vanadium(III) nitride (#187), Bi solute, rich limits from the elemental reference phases or the onset of spontaneous vacancy formation, neglecting secondary compound phases; r2SCAN (remark: this method missed its lab check; this route is in doubt); activation energy for V-vacancy-mediated diffusion at equilibrium under V-rich conditions, referenced to the most stable site 6.52 eV; equilibrium activation energy Q for diffusion via N vacancies in the V-rich limit, measured from its lowest-energy site 6.35 eV; equilibrium activation energy Q for diffusion via V vacancies in the N-rich limit, measured from its lowest-energy site 3.81 eV; activation energy for N-vacancy-mediated diffusion at equilibrium under N-rich conditions, referenced to the most stable site 14.48 eV
V2N (P-31m), dissolved Pt, rich limits set by the pure elements or spontaneous vacancies, ignoring other compounds; optB86b-vdW on r2SCAN geometries (remark: the same calculation in r2SCAN missed its lab check); activation energy for V-vacancy-mediated diffusion at equilibrium under V-rich conditions, referenced to the most stable site 4.98 eV; equilibrium activation energy Q for diffusion via V vacancies in the N-rich limit, measured from its lowest-energy site 3.33 eV